Simulation summary

Formula, Space group, Case, Method, Remark, Result
L12 Ir₃Nb, -, r2SCAN-optimized geometry, HSE06, -, mean Fermi velocity 9.11 ×10⁵ m/s
amorphous gallium zinc oxide with an atomic Ga:Zn ratio of 1:1, -, "O atom (bonded to 3 Ga; 2.38 Å from the defect) (the higher in shift of 2 such) at interstitial H (charge -1; as a hydroxyl; nearest metals Ga at 2.4 Å, Zn at 2.4 Å, Ga at 2.7 Å, Ga at 2.8 Å and Ga at 2.8 Å)", r²SCAN, "not checked against measurements; a learned potential made the glass; metals trap two of the electrons, and in HSE06 such forms are almost never as stable as charge +1; includes a lasting rearrangement of the glass; without the cell's charged background, about 0.2 eV higher per unit of positive charge; with the core hole its sign may differ", initial-state O 1s binding-energy shift (relative to its element's mean in the defect-free film) 0.31 eV; initial-state O 1s binding-energy shift (relative to the same atom without the defect) 0.19 eV
pre-reactive complex of MoO₂Br₂ and CH₃OH in their gas-phase addition to form MoO(CH₃O)(OH)Br₂, -, multiplicity = 1, ωB97X-D3(BJ), -, H-O distance (bond that the reaction breaks) 0.97 Å; H-O Mayer bond order (bond that the reaction breaks) 0.94; Mo-O distance (bond that the reaction forms) 2.40 Å; Mo-O Mayer bond order (bond that the reaction forms) 0.25; H-O distance (bond that the reaction forms) 3.23 Å; H-O Mayer bond order (bond that the reaction forms) 0.00
gas-phase reaction SiMe3(OiPr) → SiHMe3 + Me2CO, -, -, PBE0-D3(BJ), -, magnitude of the transition state's imaginary frequency 528 cm-1; C-H distance in the transition state (breaking bond) 1.429 Å; Si-O distance in the transition state (breaking bond) 2.175 Å; Si-H distance in the transition state (forming bond) 1.617 Å
gas-phase reaction NCCHO → HCN + CO, -, -, RPBE//PBE0-D3(BJ), the same calculation in ωB97M-V missed its lab check on main-group barriers, activation enthalpy at 298 K (one step) 243.6 kJ/mol
Ru(cyclo[C(CH(CH2)(CH3))CHCHC(CH3)CHCH])(chd) adsorbed on Ru(10-15), -, "chd: 1,3-cyclohexadiene", rev-vdW-DF2, -, shortest bond from adsorbate Ru to surface Ru 2.42 Å; shortest bond from adsorbate C to surface Ru 2.13 Å; shortest bond from adsorbate H to surface Ru 1.91 Å; longest Ru-C bond length within the adsorbate 2.20 Å; longest C-H bond length within the adsorbate 1.17 Å; longest C-C bond length within the adsorbate 1.54 Å
In₂O₃ in the amorphous phase, -, "In atom (bonded to 5 O and 1 H; to 6 O without the defect; 2.32 Å from the defect) at an O vacancy holding one H (charge +1; as H on metal; the missing O was bonded to 4 In; nearest metals In at 1.9 Å, In at 2.2 Å, In at 2.3 Å, In at 2.5 Å and In at 3.7 Å)", r²SCAN, "not checked against measurements; a learned potential made the glass; without the cell's charged background, about 0.2 eV higher per unit of positive charge; with the core hole its sign may differ", initial-state In 1s binding-energy shift (relative to its element's mean in the defect-free film) 0.20 eV; initial-state In 1s binding-energy shift (relative to the same atom without the defect) 0.46 eV
Cl at an Al site of the [-111] Σ7 (321) symmetric tilt grain boundary in RuAl with the CsCl structure, -, 1 solute atom per 1.00 nm², RPBE, not checked against measurements, Rice-Wang change in the work of separation per solute atom (negative if embrittling) (solute left where the cleavage finds it) -3.36 eV
a-Si₃N₄ surface bearing 4.3 NH₂ groups and 4.3 NH groups per nm², -, "reaction N-H* + MoO2Br2 → N-MoO2Br* + HBr, in-plane cell area 1.16 nm²", optB88-vdW//r2SCAN+rVV10, not checked against measurements; its edge-sharing tetrahedra may be unusually reactive; one patch of a glass that a learned potential made; the slab has a lower form, "reaction energy (from the separated reactants to the separated products) -0.14 eV; reaction energy (from the separated reactants to the separated products, with the surface annealed) -0.23 eV"
cubic Pt, #225, "(001)[110] shear loading, all other σij = 0", r²SCAN, "a lower, probably false magnetic state was set aside", distance between the Pt-Pt neighbours that the load stretches most (at 0% shear strain) 2.786 Å; distance between the Pt-Pt neighbours that the load stretches most (at 1.4% shear strain) 2.800 Å; distance between the Pt-Pt neighbours that the load stretches most (at 3.5% shear strain) 2.825 Å
"Ru at the Mo/TiN coincidence phase boundary, (110) plane of Mo against the Ti-terminated (111) plane of TiN", -, "solute coverage 1 atom per 0.98 nm², 14:13 coincidence cell, 0.8° rotation, TiN strained 0.2% and -2.7%", RPBE, "the same calculation in r2SCAN missed its lab check; an idealized interface, with no sites tried inside the TiN", Rice-Wang change in the work of separation per solute atom (negative if embrittling) (solute on the Mo fracture surface) -0.03 eV
the gas-phase abstraction Ru(EtCp)2 + H → Ru(cyclo[C(CH2CH2)CHCHCHCH])(EtCp) + H2, -, -, PBE0-D3(BJ)//ωB97X-D3(BJ), the same calculation in ωB97M-V missed its lab check on activation energies, "activation enthalpy at 298 K (from separated reactants, doublet path) 23.7 kJ/mol"
decomposition of CH₃CH* into CH₃C* and H* over the Mo/Si-terminated (110) facet of MoSi₂ in its tetragonal phase, -, -, rev-vdW-DF2, this method missed its lab check, activation barrier from the adsorbed reactant 0.13 eV
Si, -, "Ga_Si-Zn_Si associate, charge -1, atom: Zn with 3 Si at 2.32 Å and 1 Ga at 2.88 Å, part of the defect", PBEsol ΔSCF on r2SCAN geometries, "such values missed their lab check, which had only other elements; one k-point can split like atoms by about 0.3 eV", core-level Zn 2p binding-energy shift (relative to Zn on Si's site at charge -2) 0.78 eV
reaction in which Br₂ in water oxidizes the indium–nitrogen bond of the InN model cluster In(OH)₂(H₂O)-NH₂, -, "stepwise oxidative pathway, 1 M etchant, 3 added explicit waters", LC-ωPBE-D3(BJ)/SMD//B3LYP-D4, "this method missed its lab check; no saddle was found, so a constrained structure stands in for it; in ωB97M-V/SMD it lies below a neighboring minimum, so is no barrier from that side; includes the metal's uptake of water; the metal may hold too few waters", "Gibbs energy of the second transition state relative to the separated reactants (Br-Br breaks, 25 °C) 5.9 kJ/mol"
polar Pca2₁ HfO₂ containing Al on 12.5% of cation sites together with compensating O-site vacancies on 3.12% of O sites, -, "relaxed lattice parameters and positions (zero stress), one Hf₂₈Al₄O₆₂ SQS, no configurational averaging", HSE06, not checked against measurements; a more distorted form of the stress-free polar phase is lower, lattice constant a 5.283 Å; lattice constant b 4.982 Å; lattice constant c 5.053 Å
isolated Mg⁰–Kr⁰ atom pair, -, "lowest-energy electronic solution found, vs. two non-interacting atoms", scalar-relativistic ωB97M-V, not checked against measurements, interaction energy (3 Å apart) 0.258 eV; interaction energy (3.25 Å apart) 0.124 eV; interaction energy (3.5 Å apart) 0.052 eV; interaction energy (3.75 Å apart) 0.014 eV
reaction Rh(CH3C(O)CHC(CH2)O)(acac)2* → Rh(acac)2* + CH3C(O)CHC(CH2)O* on Rh(111) precovered with 15.9 Si per nm², -, "1.57 nm² cell, acac: acetylacetonate", optB88-vdW//rev-vdW-DF2, the same calculation in rev-vdW-DF2 missed its lab check on clean surfaces' barriers; the saddle has no imaginary mode on a rigid slab; the saddle is mainly another motion than the bond's breaking; it binds differently on the clean surface; the clean surface's cell may differ in width, "energy of the transition state less that on the clean surface, both relative to the gas 0.03 eV"
amorphous InGaZnO4 (cooled at 270 K/ps), -, "O atom (bonded to 1 In, 1 Ga and 1 Zn; 2.72 Å from the defect) at interstitial H (charge -1; as a hydroxyl; nearest metals Zn at 2.3 Å, In at 2.5 Å, In at 2.6 Å, In at 2.7 Å and In at 2.9 Å)", LAK on r2SCAN geometries, "such values missed their lab check; a learned potential made the glass; metals trap two of the electrons, and in HSE06 such forms are almost never as stable as charge +1", quadrupole coupling C_Q of ¹⁷O 3.95 MHz
"In-Ga-Zn oxide (amorphous, 1:2:1 metal atomic ratio)", -, "H atom (neighbours Ga at 1.59 Å (which has 3 O), In at 1.97 Å (5 O); nearest O at 2.64 and 2.69 Å) at an O vacancy holding one H (charge 0; as H on metal; the missing O was bonded to 1 In and 2 Ga; nearest metals Ga at 1.9 Å, In at 2.1 Å, Ga at 2.6 Å, Zn at 2.7 Å and In at 3.3 Å)", r²SCAN, not checked against measurements; a learned potential made the glass; this form is never the stable one in HSE06, isotropic ¹H hyperfine coupling 9.5 MHz; principal ¹H hyperfine value (smallest in size) 6.8 MHz; principal ¹H hyperfine value (middle in size) 7.8 MHz; principal ¹H hyperfine value (largest in size) 13.8 MHz
layered hexagonal (held flat) GaN with compensating vacancies on 2.08% of the cation sites and compensating vacancies on 2.08% of the N sites, -, "Ga₄₇N₄₇ periodic cell, no epitaxial constraint, relaxed lattice", HSE06 on r2SCAN+rVV10 geometries, this method missed its lab check, calculated band gap (counting any defect levels) 1.8 eV
co-substituted layered hexagonal GaN (no buckling allowed) with Zn at a cation fraction of 4.17% and O at an anion fraction of 4.17%, -, "relaxed lattice parameters and positions (zero stress), one Ga₄₆Zn₂N₄₆O₂ SQS, no configurational averaging", r2SCAN+rVV10, not checked against measurements, energy relative to the wurtzite phase 462.5 meV per formula unit
Cu(110) with one top-layer Cu atom replaced by Ru, -, -, r2SCAN+rVV10 on rescaled rev-vdW-DF2 geometries, the same calculation in rev-vdW-DF2 missed its lab check on pure metals, "substitution energy (Ru taken from solid Ru, Cu returned to solid Cu) 2.00 eV; segregation energy (from the like site 3.7 Å deep, negative if this site is favored) 1.04 eV"
"α-In₂Se₃/α-In₂Se₃ bilayer (top layer fourfold side up, bottom layer fourfold side down) undergoing interlayer translation from AbBcA BaCcB to AbBcA CbAaC", -, "vertical pressure Pz = 0.5 GPa, site labels in bottom-up order, uppercase anions", rev-vdW-DF2, "not checked against measurements; a layer's own planes slip at some shifts, so it may keep its form only by symmetry; sensitive to the choice of valence shells", peak interlayer shear stress 465 MPa